Simulation summary

[DFT (LDA)] bilayer of GaSe-type GaInS2 (S-In-Ga-S from the bottom) on PtSe2 midway between AbC AccA and AbC BaaB stacking, site letters run upward, cations lowercase and anions uppercase, layers constrained to equal in-plane lattice constants (remark: not checked against measurements): energy relative to AbC AccA stacking = 22.02 meV per unit cell, interlayer distance between facing atomic planes = 2.960 angstrom, potential step ΔV (upper minus lower vacuum) = 401.2 mV
[optB86b-vdW] bilayer of GaSe-type Ga2SSe (S-Ga-Ga-Se from the bottom) on SnS2 midway between AbC AccA and AbC BaaB stacking, site letters run upward, cations lowercase and anions uppercase, layers constrained to equal in-plane lattice constants (remark: not checked against measurements; sensitive to the choice of valence shells): energy relative to AbC AccA stacking = 16.35 meV per unit cell, interlayer distance between facing atomic planes = 3.166 angstrom
[HSE06-D3(BJ) on r2SCAN+rVV10 geometries] bilayer of GaSe-type GaInS2 (S-Ga-In-S from the bottom) on ZrS2 in AbC BaaB stacking, site letters run upward, cations lowercase and anions uppercase, layers constrained to equal in-plane lattice constants (remark: not checked against measurements; sensitive to the layer spacing, which this method didn't relax): energy relative to AbC AccA stacking = 10.53 meV per unit cell
[DFT (LDA)] bilayer of GaSe-type Ga2SSe (S-Ga-Ga-Se from the bottom) on PtSe2 in AbC BaaB stacking, site letters run upward, cations lowercase and anions uppercase, layers constrained to equal in-plane lattice constants (remark: not checked against measurements): energy relative to AbC AccA stacking = -4.32 meV per unit cell, interlayer distance between facing atomic planes = 2.891 angstrom, potential step ΔV (upper minus lower vacuum) = 277.0 mV, ω_shear (rigid layers) = 17.3 1/cm, rigid-layer breathing mode frequency = 27.4 1/cm
[optB86b-vdW] antiparallel GaSe-type AlSe/PtSe2 heterobilayer (AlSe on top) in AbC/BaaB stacking, site letters run upward, cations lowercase and anions uppercase, layers constrained to equal in-plane lattice constants (remark: not checked against measurements; sensitive to the choice of valence shells): energy relative to AbC AccA stacking = -1.07 meV per unit cell, interlayer distance between facing atomic planes = 3.122 angstrom